DFT results

Crystal & Symmetry & System & Theory & Remark & Result & expt. \\
\hline
Ga2GeO5 (110) surface & Pnnm & - & DFT-r2SCAN & - & ionization energy 7.91 eV & - \\
TcCCl7 & P-1 & - & r2SCAN+rVV10 & - & calculated band gap 1.67 eV & - \\
W3As4Se12 & P31m & - & optB86b-vdW & - & formation energy -0.23 eV per atom & - \\
Co2NiCuBe3 & I4mm & - & DFT-r2SCAN & - & volume 9.3 Å³ per atom & - \\
GaCr2Ge & P-4m2 & - & DFT-r2SCAN & - & density 6.73 g/cm³; energy above competing phases 53 meV/atom; cohesive energy 3.45 eV/atom; states at Fermi level 0.28 per eV per atom & - \\
Fe2Mn6Nb3Zr & P3m1 & double counting: fixed, bands: r2scan, kelvin: 600 & r2SCAN+DMFT at 600 K with a fixed double counting & - & magnetic ions' share of the states at the poorer edge of the gap by DMFT, taken as 0 if there is no gap or a wide band sets it 0.00 % & - \\
VS & Pmmn & - & DFT-r2SCAN & - & density 4.33 g/cm³; energy above competing phases 110 meV/atom; cohesive energy 5.02 eV/atom & VS (hexagonal, P63/mmc): density = 4.89 g/cm³ (theoretical density) \\
VCr2I6 & Pnnm & - & r2SCAN+U+rVV10 & - & largest atomic moment 3.76 μB; magnetisation 0.44 T; lead of parallel spins over the best other order 7.6 meV per magnetic atom & - \\
Fe2TaC & I4/mmm & - & DFT-r2SCAN & - & volume 11.9 Å³ per atom & - \\
V2MgSe3 & P63/mcm & - & r2SCAN+rVV10 & - & volume 18.9 Å³ per atom & - \\
LaPdCu2 & Pnma & - & r2SCAN+rVV10 & - & volume 18.3 Å³ per atom & - \\
C15 CaIr2 & Fd-3m & - & DFT-r2SCAN & - & largest atomic moment 0.24 μB; magnetisation 0.10 T; size of the spin polarisation at Fermi level 2 %; lead of parallel spins over the best other order 4.8 meV per magnetic atom & - \\
Zn4SnO5 & Pca21 & - & r2SCAN+rVV10 & - & energy above competing phases 15 meV/atom & - \\
Sn2NbTi & C2 & - & DFT-r2SCAN & - & density 7.74 g/cm³; energy above competing phases 23 meV/atom; cohesive energy 4.66 eV/atom; states at Fermi level 0.38 per eV per atom & - \\
MgCu2GeSe4 (110) surface & I-4 & - & r2SCAN+rVV10 & - & surface energy 0.89 J/m² & - \\
VSbP & P2 & - & r2SCAN+rVV10 & the magnetic order is undecided & magnetic moment 0.09 μB per atom & - \\